{"formula": "amorphous Ga-Zn oxide (Ga:Zn = 5:1)", "case": "O atom (bonded to 3 Ga; 2.80 Å from the defect) at an O vacancy holding one H (charge -1; as H on metal; the missing O was bonded to 3 Ga; nearest metals Ga at 1.8 Å, Ga at 1.8 Å, Ga at 2.5 Å, Ga at 3.4 Å and Ga at 3.7 Å)", "xc": "HSE06 on r²SCAN geometries", "remark": "such values missed their lab check; a learned potential made the glass; metals trap two of the electrons", "quadrupole coupling C_Q of ¹⁷O [MHz]": 4.97}
{"formula": "isolated Mo(CO)₄(py) complex splitting into Mo(CO)₄ and pyridine", "case": "py: pyridine", "xc": "B2GP-PLYP-D3(BJ)//ωB97X-D3(BJ)", "remark": "not checked against measurements", "bond dissociation energy at 0 K [eV]": 1.63}
{"formula": "amorphous In-Zn oxide (In:Zn = 2:1)", "case": "O atom (bonded to 3 In and 1 Zn at 1.94 to 2.30 Å), defect-free, quenched sample 3", "xc": "HSE06 on r²SCAN geometries", "remark": "such values missed their lab check; a learned potential made the glass; the sign means little, as η is near 1", "quadrupole coupling C_Q of ¹⁷O [MHz]": -2.41}
{"formula": "hydroxylated α-cristobalite SiO₂(101) (single silanols, 4.9 OH/nm²)", "case": "band of the rock of CH3 bonded to Si (the 2nd highest in wavenumber of 4 such; one mode per cell) at the reacting site after the step O-H* + SiMe3Cl → O-SiMe2Cl* + CH4, 1.6 nm² cell", "xc": "rev-vdW-DF2", "remark": "not checked against measurements; the product may have lower forms", "infrared intensity (per cell, field normal to the surface) [km/mol]": 1.6}
{"formula": "(2×1) Ge(100) with one hydrogen atom chemisorbed on each atom of the surface dimers", "case": "etch step (*Ge)GeH3 + *Ge-H → *Ge + *Ge + GeH4(g) (GeH4 leaving, with a neighbour's H; once the site has reacted with 2 H2), 1.28 nm² cell", "xc": "transition-state theory on HSE06-D3(BJ)//r²SCAN+rVV10", "remark": "r2SCAN+rVV10 missed its lab check on barriers", "log10 of the rate constant of crossing the barrier in s⁻¹ (25 °C)": -12.0, "log10 of the rate constant of crossing the barrier in s⁻¹ (250 °C)": -0.9, "log10 of the rate constant of crossing the barrier in s⁻¹ (600 °C)": 5.0}
{"formula": "bare m-HfO₂(001) surface", "case": "ordered monolayer of the thiol C6HF5S (R-SH → RS* + H*, R = pentafluorophenyl, H* on a surface anion), 2.53 molecules per nm², 2 per cell", "xc": "optB88-vdW on rev-vdW-DF2 geometries", "remark": "not checked against measurements; the surface may rebuild to a lower form; includes a rearrangement of the surface", "reaction energy per molecule (from the uncoated surface and the gas, negative if favourable) [eV]": -2.13}
{"formula": "adsorbate-free W (110) facet", "case": "P atom (bonded to 4 W of the surface) of reacted PCl3 (split into P (on W) and 3 × Cl (on W)), coverage 0.88 per nm²", "xc": "r²SCAN on r²SCAN+rVV10 geometries", "remark": "other products may be lower", "Bader charge of P (ground state) [e]": -0.81, "Bader charge of P (with the core hole, counting its charge) [e]": -0.90, "adsorbate's gain of Bader electrons with the core hole (which overstates the charge transfer)": 1.09}
{"formula": "a-ZrO₂/a-Al₂O₃ stack", "case": "Al atom (bonded to 5 O at 1.76 to 2.22 Å; 2.4 Å from the defect's centre; 4.2 Å into the amorphous Al2O3 from the interface) at an O vacancy (charge +2; 3.0 Å into the amorphous Al2O3 from the interface) in a stack", "xc": "PBEsol ΔSCF on HSE06 geometries", "remark": "atoms' shifts narrowly missed their lab check; one small model of the interface; includes a wider rearrangement of the stack; the frozen core made Al's shifts 12% off in test molecules", "core-level Al 2p binding-energy shift (relative to the same atom without the defect) [eV]": 0.80, "initial-state part of the Al 2p shift (relative to the same atom without the defect) [eV]": 0.88, "final-state (screening) part of the Al 2p shift (relative to the same atom without the defect) [eV]": -0.08}
{"formula": "amorphous 1:2:1 indium-gallium-zinc oxide", "case": "metal atom (of those within 4 Å) whose 1s level changes most at interstitial H (charge +1)", "xc": "LAK ΔSCF on r²SCAN geometries", "remark": "not checked against measurements; a learned potential made the glass; without the cell's charged background, about 0.2 eV higher per unit of positive charge; some sites include a lasting rearrangement of the glass", "core-level In 3d binding-energy shift (relative to its element's mean in the defect-free film, lowest of 10 sites where that is In) [eV]": 0.08, "core-level In 3d binding-energy shift (relative to its element's mean in the defect-free film, highest of 10 sites where that is In) [eV]": 1.05, "core-level In 3d binding-energy shift (relative to its element's mean in the defect-free film, mean over the 4 sites where it's bonded to 5 O) [eV]": 0.68, "core-level In 3d binding-energy shift (relative to its element's mean in the defect-free film, mean over the 5 sites where it's bonded to 6 O) [eV]": 0.20, "core-level Zn 2p binding-energy shift (relative to its element's mean in the defect-free film, mean over 13 sites where that is Zn) [eV]": 0.28, "core-level Zn 2p binding-energy shift (relative to its element's mean in the defect-free film, lowest of 13 sites where that is Zn) [eV]": -0.41}
{"formula": "interstitial H near the interface of SiO2 on Ge(001)", "case": "1.0 Å into the amorphous SiO2 from interface 2, bonded to 1 O at charge +1, bonded to 1 Ge at charge -1, Fermi level at the VBM of Ge, against H2 molecules", "xc": "HISS", "remark": "one site in one model; the H stays a proton, with its electrons on the stack's own atoms; not checked against measurements", "formation energy (charge 0) [eV]": 1.17}
{"formula": "the reaction CH3CH2OH* + O* → CH3CH2O* + OH* on Ru(0001) precovered with 9.8 O per nm²", "case": "1.02 nm² cell", "xc": "harmonic transition-state theory on r²SCAN+rVV10//rev-vdW-DF2", "remark": "the same calculation in rev-vdW-DF2 missed its lab check on clean surfaces' barriers; a lower minimum lies just before the saddle", "log10 of the forward rate constant in s⁻¹ (200 °C, per site at unit coverages)": 10.6, "log10 of the forward rate constant in s⁻¹ (300 °C, per site at unit coverages)": 10.9, "log10 of the forward rate constant in s⁻¹ (400 °C, per site at unit coverages)": 11.2}
{"formula": "additional tin atom in the amorphous LaAlO₃ matrix", "case": "charge +4, Fermi level at mid-gap, mean over cells' lowest sites", "xc": "r²SCAN+rVV10 on r²SCAN geometries", "remark": "not checked against measurements; a learned potential made the glass", "solution energy (against bulk Sn) [eV]": 1.44, "solution energy (against a free Sn atom) [eV]": -1.95}
{"formula": "amorphous 1:4:1 indium-gallium-zinc oxide", "case": "O atom (bonded to 3 Ga; 2.78 Å from the defect) at an O vacancy holding one H (charge +1; as H on metal; the missing O was bonded to 1 In and 2 Ga; nearest metals Ga at 2.1 Å, In at 2.5 Å, Ga at 2.6 Å, Ga at 3.2 Å and Ga at 3.4 Å)", "xc": "HSE06 on r²SCAN geometries", "remark": "such values missed their lab check; a learned potential made the glass", "quadrupole coupling C_Q of ¹⁷O [MHz]": 4.30}
{"formula": "intermediate species in Si–O bond rupture via F⁻ attack on SiF₃-OSiH₃ (a molecular model of SiO₂) in aqueous medium", "case": "no further explicit waters, etchant at 1 mol/L, associative path; at this point: adduct", "xc": "ωB97M-V/SMD//B3LYP-D4", "Si-O Wiberg bond order (bond to the leaving group)": 0.68, "intrinsic atomic orbital charge on the central Si [e]": 2.05, "intrinsic atomic orbital charge on the leaving O [e]": -1.03}
{"formula": "Ta₂N", "sg": "#162", "case": "B bound to the N vacancy, the lowest of the inequivalent N sites, B next to 6 Ta, including the vacancy's formation, B taken from α-rhombohedral B, removed N referred to the pure element", "xc": "r2SCAN meta-GGA", "remark": "not checked against measurements", "solution energy (without zero-point energy) [eV]": 1.25}
{"formula": "R-type WGe₂N₄ bilayer with AbBcBbA BcCaCcB stacking", "case": "sites lettered from the bottom, anions in capitals", "xc": "r²SCAN+rVV10", "remark": "not checked against measurements", "valence band maximum relative to the vacuum above (at 0.06 of the way from Γ to K) [eV]": -5.189, "share of the valence band maximum on layer 1 from the bottom [%]": 77, "share of the valence band maximum on layer 2 from the bottom [%]": 23, "conduction band minimum relative to the vacuum above (at K) [eV]": -3.946, "share of the conduction band minimum on layer 1 from the bottom [%]": 0.00, "share of the conduction band minimum on layer 2 from the bottom [%]": 100}
{"formula": "amorphous In-Zn oxide (In:Zn = 1:2)", "case": "O atom (neighbours Zn at 2.02 Å (which has 4 O), In at 2.12 Å (5 O), Zn at 2.16 Å (5 O), In at 2.19 Å (4 O); 2.85 Å from the defect) at an O vacancy (charge 0; the missing O was bonded to 2 In and 1 Zn; nearest metals Zn at 1.6 Å, In at 1.7 Å, In at 1.8 Å, In at 3.3 Å and Zn at 3.6 Å), 1 eV broadening, energy scale calibrated to ZnO's measured peak", "xc": "LAK with a full core hole on r²SCAN geometries", "remark": "such values missed their lab check; a learned potential made the glass", "peak energy of the O K-edge absorption (5th of 5 peaks) [eV]": 545.0}
{"formula": "Pd(111) (clean surface)", "case": "ordered monolayer of the carboxylic acid C5H10O2 (R-COOH → RCOO* + ½ H2, R = butyl), 3.81 molecules per nm², 1 per cell", "xc": "rev-vdW-DF2", "remark": "this kind of calculation missed its lab check; r2SCAN+rVV10's magnetism here may be an artefact; such tilts were far too large", "tilt of the tails from the surface normal [degrees]": 73}
{"formula": "heavily tellurium-doped AlN (P63mc, 2.78% of the nitrogen replaced, 1.3×10²¹ dopant atoms/cm³)", "case": "periodic array of neutral dopants, at the undoped r2SCAN lattice, site symmetry m, no spin-orbit coupling", "xc": "LAK on r²SCAN geometries", "remark": "not checked against measurements", "magnetic moment per dopant [μB]": 1, "magnetic moment on Te [μB]": 0.00, "magnetic moment on Te's neighbors [μB]": 0.14}
{"formula": "α-Al2O3", "sg": "R-3c", "case": "interstitial Ru, charge +3, spin 1/2, about C1 symmetry, nucleus: Al with 6 O at 1.85 to 1.99 Å, 3.37 Å from the atom with the most spin, the higher in isotropic coupling's size of 2 such", "xc": "r²SCAN on HSE06 geometries", "remark": "the sign means little, as η is near 1", "quadrupole coupling eQVzz/h of ²⁷Al [MHz]": 1.29}
{"formula": "single quintuple layer of In₂Se₂Te in the α-In₂Se₃ type with Se-In-Se-In-Te atomic sheets from the bottom", "case": "the polar form is the one with its fourfold metal below, in a form with sixfold metals and the middle anion centred (AbCaB), on the polar form's lattice", "xc": "r2SCAN meta-GGA", "remark": "not checked against measurements", "energy relative to the polar form [meV per 5-atom cell]": 270.80}
{"formula": "bixbyite In2O3", "sg": "Ia-3", "case": "Zn on In's site next to a vacancy of In, on the In site with 6 O neighbours at a mean 2.18 Å and the In site with 6 O neighbours at a mean 2.19 Å, net spin 2 μB at charge 0 and 1 μB at charge -1", "xc": "r2SCAN meta-GGA", "remark": "the host also self-traps holes; such energies were too low in their lab check", "vertical emission energy if radiative (hole capture at charge -1) [eV]": 0.23}
{"formula": "aqueous cleavage of the Si-H bond of Si(OSiH3)(SiH3)2-H (a cluster model of silicon's native oxide) by F⁻ with NH4⁺", "case": "3 further explicit waters, etchant at 1 mol/L, its parts already together, associative path", "xc": "r²SCAN-D4/SMD//B3LYP-D4", "remark": "this method missed its lab check", "Gibbs energy barrier at 25 °C (largest rise from the reactants or any minimum reached first) [kJ/mol]": 59.8, "log10 of the Eyring rate per bond in s⁻¹ (25 °C, 1 mol/L of preassociated etchant)": 2.3}
{"formula": "zinc-blende InP", "case": "Mg_In–P_In, charge +1, Cs symmetry, atom: the defect's Mg, with 4 P as neighbours", "xc": "r2SCAN meta-GGA", "remark": "further local modes may be missing", "on-site force constant (stiffest axis, with all other atoms held) [eV/Å²]": 7.49, "on-site force constant (middle axis, with all other atoms held) [eV/Å²]": 6.51, "on-site force constant (softest axis, with all other atoms held) [eV/Å²]": 4.91}
{"formula": "the reaction SiI2* → SiI* + I* on Si-terminated Mo5Si3(110)", "xc": "r²SCAN+rVV10//rev-vdW-DF2", "remark": "not checked against measurements", "reaction energy (each species adsorbed separately) [eV]": -0.70}
{"formula": "protonolysis reaction Al(CH₃O)(CH₃)Cl(g) + CH₃OH(g) → Al(CH₃O)₂Cl(g) + CH₄(g)", "xc": "ωB97X-D3(BJ)", "reaction entropy at 298 K and 1 bar [J/(mol K)]": -33.9, "zero-point contribution to the reaction enthalpy [kJ/mol]": 0.1}
{"formula": "HOCl + SiH(OH)₂(SiH₃) → HCl + SiH(OH)₂(OSiH₃) (in water)", "case": "undissociated molecules at 1 mol/L in pure water, no explicit solvent", "xc": "DLPNO-CCSD(T)/CBS//B3LYP-D4 plus ωB97M-V/SMD solvation", "remark": "checked against only a few measurements", "Gibbs energy of reaction at 25 °C [kJ/mol]": -468.8}
{"formula": "GaAlSb2", "sg": "P-4m2", "case": "Na on Al's site, an ordered alloy", "xc": "r²SCAN+rVV10 with HSE06 band edges", "remark": "spin-orbit coupling matters here, and is left out; may be too deep; only probably shallow", "transition level above valence band (0/-1) [eV]": 0.08, "transition level below conduction band (0/-1) [eV]": 1.01}
{"formula": "SiH₃CH₃* on Co/Si-terminated CoSi₂(110)", "xc": "optB88-vdW//rev-vdW-DF2", "remark": "the same calculation in rev-vdW-DF2 missed its lab check on binding energies; some starts fell apart, so it may be short-lived", "harmonic free energy of adsorption at 10 Pa (200 °C) [eV]": 0.66, "harmonic free energy of adsorption at 10 Pa (300 °C) [eV]": 0.86, "harmonic free energy of adsorption at 10 Pa (400 °C) [eV]": 1.06}
{"formula": "(10-10) slab in vacuum with 6 cation layers cleaved from bulk wurtzite AlN (space group P6_3mc)", "case": "3×2 cell, bare, doped with 1 La for Al per 92 Å² cell, dopants in the second cation layer", "xc": "r²SCAN+rVV10", "remark": "not checked against measurements; the k-mesh can miss a band edge", "ionisation energy (face near the dopants) [eV]": 5.17, "ionisation energy (far face) [eV]": 5.85, "electron affinity (face near the dopants) [eV]": 2.58, "electron affinity (far face) [eV]": 3.26, "calculated band gap (counting any surface states) [eV]": 2.59}
{"formula": "HfSiO₄", "sg": "#141", "case": "Si_Hf–V_O, charge +1, spin 1/2, about Cs symmetry, nucleus: O with 1 Si at 1.63 Å and 2 Hf at 2.09 to 2.31 Å, 3.27 Å from the atom with the most spin, mean of 2 alike", "xc": "HSE06 hybrid DFT", "remark": "this charge is never the stable one", "principal ¹⁷O hyperfine value (smallest in size) [MHz]": -2.16, "principal ¹⁷O hyperfine value (middle in size) [MHz]": -2.31, "principal ¹⁷O hyperfine value (largest in size) [MHz]": -6.94, "core-polarization part of the isotropic ¹⁷O hyperfine coupling [MHz]": 1.03}
{"formula": "(0001)-oriented wurtzite Al₀.₆₇Sc₀.₃₃N between shorted (111)-oriented platinum electrodes", "case": "8 cation planes thick, ordered alloy with zigzag chains of the rarer cation, fcc Pt strained to fit the film, abrupt single-domain model, with Mo in place of the metal of the electrode's first plane at its top interface", "xc": "r²SCAN+rVV10", "remark": "not checked against measurements; an electrode reconstructed", "difference between the polarities in the two interfaces' mean electron barrier (polarized up minus down) [eV]": 0.12, "energy difference between the polarities (polarized up minus down) [J/m²]": 2.31, "voltage on the top electrode that makes both polarities equally stable (to first order) [V]": -1.04}